Within r2SCAN+rVV10, tetragonal HgGa2Te4 [I-42m, #121] is found to have a calculated excess of a free layer's least direct gap over its band gap of 0.00 eV, a depth of a free layer's highest filled level below the vacuum's of 5.23 eV, a step in the vacuum level across a free layer of 0.00 eV, a calculated excess of a free layer's band gap over the crystal's of 0.34 eV and a net moment of a free layer of 0 μB per nm².

Within r2SCAN+rVV10, 1T-Lu2CCl2 is found to have a calculated excess of a free layer's least direct gap over its band gap of 0.14 eV, a depth of a free layer's highest filled level below the vacuum's of 5.85 eV, a step in the vacuum level across a free layer of 0.00 eV, a calculated excess of a free layer's band gap over the crystal's of 0.08 eV and a net moment of a free layer of 0 μB per nm².